First-principles data

When the reaction O-[C8H11O2Si]* + HfCl4 → O-HfCl3* + [C8H11O2Si]Cl at a full inhibitor layer of trimethoxy(phenyl)silane (bound by SiPh(OMe)3 + H* → SiC8H11O2* + CH4O; 2.1 per nm²), less one molecule per cell, on amorphous SiO2 with 4.1 OH per nm² (1.45 nm² cell, gas at 10 Pa) is calculated with transition-state theory on r²SCAN+rVV10 (remark: not checked against measurements; one patch of a glass that a learned potential made; the reference layer relaxed to a lower form; the slab has a lower form; with estimated vibrations), the log10 of the net turnover frequency in s⁻¹ at 150 °C, neglecting competing reactions is -15.2, the log10 of the net turnover frequency in s⁻¹ at 250 °C, neglecting competing reactions is -10.5 and the log10 of the net turnover frequency in s⁻¹ at 350 °C, neglecting competing reactions is -8.8.

When the reaction Hf(NEtMe)4 → Hf(NEtMe)3* + NEtMe* (Hf(NEtMe)4 = tetrakis(ethylmethylamido)hafnium) at a full inhibitor layer of butylphosphonic acid (bound by BuPO3H2 → PC4H10O3* + ½ H2; 5.4 per nm²) on clean tungsten (110) surface (1.48 nm² supercell, gas pressure 10 Pa) is calculated with transition-state theory on r²SCAN+rVV10 (remark: not checked against measurements; a surface atom is drawn up, over an unknown barrier; from a constrained structure, not a true saddle; its electronic state is in doubt; the final products' energy is unknown; the inhibitors move aside, over an unknown barrier; the top may be a constrained point on the way into the layer; with estimated vibrations), the log10 of the net turnover frequency in s⁻¹ at 150 °C, neglecting competing reactions is -115.4, the log10 of the net turnover frequency in s⁻¹ at 250 °C, neglecting competing reactions is -94.7 and the log10 of the net turnover frequency in s⁻¹ at 350 °C, neglecting competing reactions is -80.6.

When the reaction N-H* + HfCl4 → N-HfCl3* + HCl at a full inhibitor layer of HCOOH (bound by HCOOH + NH2* → CHO2* + NH3; 4.3 per nm²), less one molecule per cell, on amorphous Si3N4 with 4.3 NH2 and 4.3 NH per 100 Å² of surface (1.16 nm² supercell, gas pressure 10 Pa) is calculated with transition-state theory on rev-vdW-DF2//r²SCAN+rVV10 (remark: not checked against measurements; its edge-sharing tetrahedra may be unusually reactive; one patch of a glass that a learned potential made; the slab has a lower form; with estimated vibrations), the log10 of the net turnover frequency in s⁻¹ at 150 °C, neglecting competing reactions is -5.1, the log10 of the net turnover frequency in s⁻¹ at 250 °C, neglecting competing reactions is -2.4 and the log10 of the net turnover frequency in s⁻¹ at 350 °C, neglecting competing reactions is -2.0.

When the reaction Ru(dmbd)(CO)3 → Ru(dmbd)(CO)2* + CO* (Ru(dmbd)(CO)3 = tricarbonyl(2,3-dimethylbutadiene)ruthenium) at a full inhibitor layer of 3-hexyne (bound by hexyne → C6H9* + ½ H2; 2.8 per nm²) on clean TiN(100) surface (1.78 nm² supercell, gas pressure 10 Pa) is calculated with transition-state theory on r²SCAN+rVV10 (remark: not checked against measurements; an unconfirmed saddle; its electronic state is in doubt; the product can fall back, so it assumes a further step that takes 1 s; with estimated vibrations), the log10 of the net turnover frequency in s⁻¹ at 150 °C, neglecting competing reactions is -23.9, the log10 of the net turnover frequency in s⁻¹ at 250 °C, neglecting competing reactions is -22.4 and the log10 of the net turnover frequency in s⁻¹ at 350 °C, neglecting competing reactions is -21.4.

When the reaction Ge-H* + Si2H6 → Ge-SiH2(SiH3)* + H2 on H-terminated Si0.5Ge0.5(100)-(2×1) (one H per dimer atom) (1.22 nm² supercell, gas pressure 10 Pa) is calculated with transition-state theory on rev-vdW-DF2//r²SCAN+rVV10 (remark: this method missed its lab check on sticking probabilities; one random arrangement of the alloy), the log10 of the net turnover frequency in s⁻¹ at 150 °C, neglecting competing reactions is -16.7, the log10 of the net turnover frequency in s⁻¹ at 250 °C, neglecting competing reactions is -13.4, the log10 of the net turnover frequency in s⁻¹ at 350 °C, neglecting competing reactions is -11.1 and the log10 of the net turnover frequency in s⁻¹ at 450 °C, neglecting competing reactions is -9.4.

We ran transition-state theory on r²SCAN+rVV10 on the reaction O-H* + MoF6 → O-MoF5* + HF on disordered RuO2 layer on Ru(0001), with 3.8 OH per nm² (a model of ruthenium's native oxide) (1.57 nm² supercell, gas pressure 10 Pa) (remark: this method missed its lab check on sticking probabilities; a higher saddle may lie on the way; a structure isn't fully relaxed; one patch of a glass that a learned potential made; the reference surface relaxed to a lower form) and found that its log10 of the net turnover frequency in s⁻¹ at 150 °C, neglecting competing reactions is 4.2, its log10 of the net turnover frequency in s⁻¹ at 250 °C, neglecting competing reactions is 4.2, its log10 of the net turnover frequency in s⁻¹ at 350 °C, neglecting competing reactions is 4.2 and its log10 of the net turnover frequency in s⁻¹ at 450 °C, neglecting competing reactions is 4.1.

We ran transition-state theory on r²SCAN+rVV10 on the reaction Hf(NMe2)4 → HfC8H24N4(H)* (in which the surface's O-H bond parts, with what it took from the surface in brackets; Hf(NMe2)4 = tetrakis(dimethylamido)hafnium) at a full inhibitor layer of butylamine (bound by BuNH2 + OH* → C4H10N* + H2O; 4.2 per nm²), less one molecule per cell, on amorphous HfO2 with 6.7 OH per nm² (1.19 nm² cell, gas at 10 Pa) (remark: not checked against measurements; from a constrained structure, not a true saddle; one patch of a glass that a learned potential made; the product can fall back, so it assumes a further step that takes 1 s; the top may be a constrained point on the way into the layer; with estimated vibrations) and found that its log10 of the net turnover frequency in s⁻¹ at 150 °C, neglecting competing reactions is -11.0, its log10 of the net turnover frequency in s⁻¹ at 250 °C, neglecting competing reactions is -12.9 and its log10 of the net turnover frequency in s⁻¹ at 350 °C, neglecting competing reactions is -14.2.

We ran transition-state theory on HSE06-D3(BJ)//r²SCAN+rVV10 on the reaction O-H* + Si(nBu)(OH)3 → O-Si(nBu)(OH)2* + H2O (Si(nBu)(OH)3 = butyltrihydroxysilane) on amorphous Al2O3 with 7.2 OH per nm² (1.11 nm² cell, gas at 10 Pa) (remark: r2SCAN+rVV10 missed its lab check on sticking probabilities; a lower path may exist; one patch of a glass that a learned potential made; the saddle covers only part of the step; the slab has a lower form; with estimated vibrations) and found that its log10 of the net turnover frequency in s⁻¹ at 150 °C, neglecting competing reactions is -1.6, its log10 of the net turnover frequency in s⁻¹ at 250 °C, neglecting competing reactions is 1.1, its log10 of the net turnover frequency in s⁻¹ at 350 °C, neglecting competing reactions is 1.8 and its log10 of the net turnover frequency in s⁻¹ at 450 °C, neglecting competing reactions is 0.9.

We ran transition-state theory on optB88-vdW//r²SCAN+rVV10 on the reaction Mo(CO)6 → Mo(CO)5* + CO* at a full inhibitor layer of (dimethylamino)trimethylsilane (bound by SiMe3(NMe2) → SiC5H14N* + ½ H2; 2.0 per nm²) on clean molybdenum (110) surface (1.54 nm² supercell, gas pressure 10 Pa) (remark: not checked against measurements; from a constrained structure, not a true saddle; its electronic state is in doubt; the inhibitors move aside, over an unknown barrier; the rate leaves out the wait in a deeper state, so may be far too fast; the top may be a constrained point on the way into the layer; with estimated vibrations) and found that its log10 of the net turnover frequency in s⁻¹ at 150 °C, neglecting competing reactions is -6.4, its log10 of the net turnover frequency in s⁻¹ at 250 °C, neglecting competing reactions is -5.5 and its log10 of the net turnover frequency in s⁻¹ at 350 °C, neglecting competing reactions is -4.9.

We ran transition-state theory on ωB97M-V//r²SCAN+rVV10 on the reaction O-H* + Hf(NMe2)4 → O-Hf(NMe2)3* + HNMe2 (Hf(NMe2)4 = tetrakis(dimethylamido)hafnium) at a full inhibitor layer of bis(dimethylamino)dimethylsilane (bound by SiMe2(NMe2)2 + H* → SiC4H12N* + C2H7N; 2.3 per nm²), less one molecule per cell, on hydroxylated (-111) surface of monoclinic ZrO2, with 4.5 bridging OH groups per nm² (1.33 nm² supercell, gas pressure 10 Pa) (remark: not checked against measurements; with estimated vibrations) and found that its log10 of the net turnover frequency in s⁻¹ at 150 °C, neglecting competing reactions is 4.1, its log10 of the net turnover frequency in s⁻¹ at 250 °C, neglecting competing reactions is 4.1 and its log10 of the net turnover frequency in s⁻¹ at 350 °C, neglecting competing reactions is 4.0.

When the reaction [C4H9S]* + RuCp2 → C5H5* + [C4H9S]Ru(C5H5) (RuCp2 = bis(cyclopentadienyl)ruthenium) at a full inhibitor layer of butanethiol (bound by BuSH → C4H9S* + ½ H2; 5.7 per nm²) on clean ruthenium (0001) surface (1.57 nm² supercell, gas pressure 10 Pa) is calculated with transition-state theory on r²SCAN+rVV10 (remark: not checked against measurements; a higher saddle may lie on the way; an inhibitor lifts off the surface, over an unknown barrier; from a constrained structure, not a true saddle; includes a rearrangement of the surface; the top may be a constrained point on the way into the layer; with estimated vibrations), the log10 of the net turnover frequency in s⁻¹ at 150 °C, neglecting competing reactions is -42.8, the log10 of the net turnover frequency in s⁻¹ at 250 °C, neglecting competing reactions is -34.7 and the log10 of the net turnover frequency in s⁻¹ at 350 °C, neglecting competing reactions is -29.2.

We ran transition-state theory on r²SCAN+rVV10 on the reaction MoCl5 → MoCl4* + Cl* on Cu2O(100) with 5.6 bridging OH per 100 Å² (model for the native oxide on copper) (1.43 nm² supercell, gas pressure 10 Pa) (remark: this method missed its lab check on sticking probabilities; a lower path may exist; a spin crossing wasn't calculated; an electron probably moves on adsorption; includes a rearrangement of the surface; the product can fall back, so it assumes a further step that takes 1 s; the product is barely a minimum; with estimated vibrations) and found that its log10 of the net turnover frequency in s⁻¹ at 150 °C, neglecting competing reactions is -7.0, its log10 of the net turnover frequency in s⁻¹ at 250 °C, neglecting competing reactions is -5.7, its log10 of the net turnover frequency in s⁻¹ at 350 °C, neglecting competing reactions is -4.7 and its log10 of the net turnover frequency in s⁻¹ at 450 °C, neglecting competing reactions is -4.1.

We ran transition-state theory on r²SCAN+rVV10 on the reaction OH* + aniline → NHPh* + H2O on a-WO3 surface (4.1 OH nm⁻²) representing the native oxide of tungsten (1.46 nm² supercell, gas pressure 10 Pa) (remark: this method missed its lab check on sticking probabilities; an upper limit; from a constrained structure, not a true saddle; one patch of a glass that a learned potential made; with estimated vibrations) and found that its log10 of the net turnover frequency in s⁻¹ at 150 °C, neglecting competing reactions is -9.5, its log10 of the net turnover frequency in s⁻¹ at 250 °C, neglecting competing reactions is -7.8, its log10 of the net turnover frequency in s⁻¹ at 350 °C, neglecting competing reactions is -6.7 and its log10 of the net turnover frequency in s⁻¹ at 450 °C, neglecting competing reactions is -5.8.

We ran transition-state theory on r²SCAN+rVV10 on the reaction Ru(C6H6)(chd) → Ru(chd)* + C6H6* (Ru(C6H6)(chd) = (benzene)(1,3-cyclohexadiene)ruthenium) on clean cobalt (0001) surface (0.84 nm² supercell, gas pressure 10 Pa) (remark: this method missed its lab check on sticking probabilities; a higher saddle may lie on the way; crowded by its periodic images; the adsorbed molecule has a nearly broken bond; the product can fall back, so it assumes a further step that takes 1 s; the saddle may be that of another motion) and found that its log10 of the net turnover frequency in s⁻¹ at 150 °C, neglecting competing reactions is 2.7, its log10 of the net turnover frequency in s⁻¹ at 250 °C, neglecting competing reactions is 2.7, its log10 of the net turnover frequency in s⁻¹ at 350 °C, neglecting competing reactions is 2.3 and its log10 of the net turnover frequency in s⁻¹ at 450 °C, neglecting competing reactions is 2.0.

When the reaction Ru(dmbd)(CO)3 → Ru(CO)3* + dmbd* (Ru(dmbd)(CO)3 = tricarbonyl(2,3-dimethylbutadiene)ruthenium) at a full inhibitor layer of butylphosphonic acid (bound by BuPO3H2 → PC4H10O3* + ½ H2; 5.4 per nm²) on clean copper (111) surface (1.48 nm² supercell, gas pressure 10 Pa) is calculated with transition-state theory on optB88-vdW//r²SCAN+rVV10 (remark: not checked against measurements; a surface atom is drawn up, over an unknown barrier; from a constrained structure, not a true saddle; its electronic state is in doubt; the final products' energy is unknown; the top may be a constrained point on the way into the layer; with estimated vibrations), the log10 of the net turnover frequency in s⁻¹ at 150 °C, neglecting competing reactions is -39.4, the log10 of the net turnover frequency in s⁻¹ at 250 °C, neglecting competing reactions is -32.6 and the log10 of the net turnover frequency in s⁻¹ at 350 °C, neglecting competing reactions is -27.9.

We ran transition-state theory on HSE06-D3(BJ)//r²SCAN+rVV10 on the reaction O-H* + Ru(tmm)(CO)3 → O-Ru(CO)3(tmm·H)* (Ru(tmm)(CO)3 = tricarbonyl(trimethylenemethane)ruthenium) at a full inhibitor layer of trimethoxy(propyl)silane (bound by Si(nPr)(OMe)3 + H* → SiC5H13O2* + CH4O; 2.0 per nm²), less one molecule per cell, on a-TiO2 with an OH site density of 4.1 sites/nm² (1.46 nm² supercell, gas pressure 10 Pa) (remark: not checked against measurements; one patch of a glass that a learned potential made; the product can fall back, so it assumes a further step that takes 1 s; with estimated vibrations) and found that its log10 of the net turnover frequency in s⁻¹ at 150 °C, neglecting competing reactions is -7.2, its log10 of the net turnover frequency in s⁻¹ at 250 °C, neglecting competing reactions is -7.9 and its log10 of the net turnover frequency in s⁻¹ at 350 °C, neglecting competing reactions is -8.9.

We ran transition-state theory on optB88-vdW//r²SCAN+rVV10 on the reaction O-H* + HfCp(OMe)3 → O-Hf(OMe)3* + CpH (HfCp(OMe)3 = (cyclopentadienyl)trimethoxohafnium) on native cobalt oxide, modelled as wurtzite CoO(0001) with 5.7 bridging OH/nm² (1.40 nm² supercell, gas pressure 10 Pa) (remark: r2SCAN+rVV10 missed its lab check on sticking probabilities; includes a rearrangement of the surface; other bonds change too; this method nearly closes the oxide's gap; with estimated vibrations) and found that its log10 of the net turnover frequency in s⁻¹ at 150 °C, neglecting competing reactions is 4.1, its log10 of the net turnover frequency in s⁻¹ at 250 °C, neglecting competing reactions is 4.1, its log10 of the net turnover frequency in s⁻¹ at 350 °C, neglecting competing reactions is 4.1 and its log10 of the net turnover frequency in s⁻¹ at 450 °C, neglecting competing reactions is 4.0.

When the reaction O-H* + HfCl4 → O-HfCl3* + HCl at a full inhibitor layer of acetylacetone (enol) (bound by Hacac + OH* → C5H7O2* + H2O; 3.1 per nm²) on a-Ta2O5 with an OH site density of 4.7 sites/nm² (1.27 nm² supercell, gas pressure 10 Pa) is calculated with transition-state theory on optB88-vdW//r²SCAN+rVV10 (remark: not checked against measurements; one patch of a glass that a learned potential made; the slab has a lower form; with estimated vibrations), the log10 of the net turnover frequency in s⁻¹ at 150 °C, neglecting competing reactions is 4.1, the log10 of the net turnover frequency in s⁻¹ at 250 °C, neglecting competing reactions is 4.1 and the log10 of the net turnover frequency in s⁻¹ at 350 °C, neglecting competing reactions is 4.1.